First-principles data

- all-amorphous Al2O3-on-InGaZnO4 stack, O atom (bonded to 2 Ga at 1.88 to 1.98 Å and 1 Zn at 1.97 Å; 2.9 Å from the defect's centre; 2.6 Å into the amorphous InGaZnO4 from the interface) at a Ga vacancy with added 2 H (charge -1; 2.0 Å into the amorphous InGaZnO4 from the interface) in a stack: HSE06 (remark: one small model of the interface; includes a wider rearrangement of the stack; a lower structure may be missing) q_IAO(O) in the ground state -0.93 e
- SiO2 on Si(110), O atom (bonded to 2 Si at 1.64 to 1.67 Å with an angle of 120°; 1.5 Å from the defect's centre; 0.2 Å into the Si from the interface) at a Si vacancy (charge -1; spin moment 1 μB; 1.0 Å into the Si from the interface) in a stack: HSE06 (remark: one small model of the interface) q_IAO(O) in the ground state -0.90 e
- Hf0.5Zr0.5O2-on-SiO2 dielectric stack on the (001) surface of silicon, O atom (bonded to 2 Si at 1.65 to 1.66 Å with an angle of 139°; 2.6 Å from the defect's centre; 2.9 Å into the amorphous SiO2 from the Si/SiO2 interface at the channel's upper face) at an O vacancy (charge 0; 2.2 Å into the amorphous SiO2 from the Si/SiO2 interface at the channel's upper face) in a stack: HSE06 (remark: one small model of the interface) q_IAO(O) in the ground state -0.91 e
- nitrided SiO2 on the (0001) and (000-1) faces of 4H-SiC, added O atom (bonded to 1 C at 1.41 Å and 2 Si at 1.79 Å; 0.8 Å into the 4H-SiC from the interface at the C face (000-1) of 4H-SiC) at interstitial O (charge +1; spin moment 1 μB; 0.8 Å into the 4H-SiC from the interface at the C face (000-1) of 4H-SiC) in a stack: HSE06 (remark: one small model of the interface; a lower structure may be missing) q_IAO(O) in the ground state -0.56 e
- HfO2/SiO2 on Si(110), O atom (bonded to 3 Hf at 2.08 to 2.39 Å; 5.2 Å into the amorphous HfO2 from the SiO2/HfO2 interface nearest the channel's upper face) in a stack: HSE06 (remark: one small model of the interface) q_IAO(O) in the ground state -0.82 e
- all-amorphous ZrO2-on-Al2O3 stack, O atom (bonded to 4 Al at 1.81 to 2.03 Å; 1.6 Å into the amorphous Al2O3 from the interface) in a stack: HSE06 (remark: one small model of the interface) q_IAO(O) in the ground state -0.87 e
- all-amorphous HfO2-on-SiO2 stack, O atom (bonded to 1 H at 0.96 Å, 1 Si at 1.67 Å and 1 Hf at 2.23 Å; bonded to the added H; 1.6 Å into the amorphous SiO2 from the interface) at interstitial H (charge +1; 2.1 Å into the amorphous SiO2 from the interface) in a stack: HSE06 (remark: one small model of the interface) q_IAO(O) in the ground state -0.78 e
- interface model of orthorhombic Hf0.5Zr0.5O2(100) on a-SiO2, O atom (bonded to 1 Si at 1.63 Å, 1 Hf at 2.17 Å and 1 Zr at 2.18 Å; 0.1 Å into the amorphous SiO2 from the interface) in a stack: HSE06 (remark: one small model of the interface; the alloy is an ordered stand-in) q_IAO(O) in the ground state -0.86 e
- SiO2-capped Si0.75Ge0.25(001) pseudomorphically strained to silicon, O atom (bonded to 2 Si at 1.63 to 1.64 Å with an angle of 146°; 2.6 Å from the defect's centre; 4.5 Å into the amorphous SiO2 from the interface) at an O vacancy (charge 0; 3.0 Å into the amorphous SiO2 from the interface) in a stack: HSE06 (remark: one small model of the interface; the alloy is an ordered stand-in) q_IAO(O) in the ground state -0.92 e
- Al2O3 on the In-terminated InAs(001) surface, O atom (bonded to 3 Al at 1.81 to 1.92 Å; 5.3 Å into the amorphous Al2O3 from the interface) in a stack: HSE06 (remark: one small model of the interface) q_IAO(O) in the ground state -0.88 e
- all-amorphous Al2O3-on-InGaZn4O7 stack, O atom (bonded to 2 Al at 1.83 to 2.03 Å and 2 Zn at 1.96 to 2.00 Å; bonded to the added Al; 0.6 Å into the amorphous InGaZn4O7 from the interface) at Al on Zn's site with added H (charge +2; 2.2 Å into the amorphous InGaZn4O7 from the interface) in a stack: HSE06 (remark: one small model of the interface; includes a wider rearrangement of the stack) q_IAO(O) in the ground state -1.05 e
- all-amorphous SiO2-on-InGaZnO4 stack, O atom (bonded to 1 Si at 1.58 Å and 1 In at 1.98 Å with an angle of 153°; 2.7 Å from the defect's centre; 1.2 Å into the amorphous SiO2 from the interface) at an O vacancy (charge 0; 1.3 Å into the amorphous InGaZnO4 from the interface) in a stack: HSE06 (remark: one small model of the interface; includes a wider rearrangement of the stack) q_IAO(O) in the ground state -0.91 e